Ag(111) + 13.9 S/nm² (adsorbed on the bare surface) (periodic surface cell, 0.86 nm² in area) was studied in r2SCAN+rVV10 (remark: a rebuilt layer, which a real surface needn't reach; from a provisional projection), where its mean S-Ag ICOHP (added S bonded to 5 Ag, with at least one of those over 0.6 Å above it) equals -1.36 eV and its mean S-Ag bond order ICOBI (added S bonded to 5 Ag, with at least one of those over 0.6 Å above it) equals 0.23.